DFT results

According to PBE+U, cubic perovskite barium metatitanate (remark: doubtful) has a hole effective mass (harmonic mean over directions) of 1.108 m_0.

According to SCAN, FeNi$_{6}$Pt in Fm$\bar{3}$m (m/n superlattice, m = 1, n = 1) has an electronic DOS in a window of about ±0.4 eV centered on the Fermi energy of 0.758 states/eV per atom, a spin polarization near the Fermi level of -57.92 % and a maximum site-projected spin moment of 3.264 Bohr magnetons.

According to PBEsol, Eu$_{2}$SeTe in P4/mmm has an electronic DOS in a window of about ±0.4 eV centered on the Fermi energy of 0.923 states/eV per atom, a spin polarization near the Fermi level of 81.23 % and a maximum site-projected spin moment of 6.589 Bohr magnetons.

At the PBEsol level, GeO$_{8}$Si$_{2}$Sn in Pm (m/n superlattice, m = 1, n = 1) shows a mean separation ⟨d⟩ between tin and its 6 closest neighbors of 2.026 Å and a mean separation ⟨d⟩ between germanium and its 6 closest neighbors of 1.890 Å.

According to MACE-MPA-0 (machine-learned potential), CoGe$_{2}$NiSi$_{2}$ in R3m (m/n superlattice, m = 2, n = 2) has an E$_{form}$ of -0.29 eV per atom.

According to mBJ, AlAs$_{4}$Ga$_{2}$Sc in Pm (m/n superlattice, m = 1, n = 1) (remark: doubtful) has a hole effective mass (harmonic mean over directions) of 0.437 m_0.

According to PBE, Na$_{2}$S$_{3}$Sb$_{2}$Te in Cm has a m$_{e}$* of 0.22 m_0.

At the vdW-DF-cx level, zirconium chloride (ZrCl$_{4}$) in P2/c shows an E$_{form}$ of -2.12 eV per atom. Experiment gives it a formation enthalpy of -230 kcal/mol (298 K).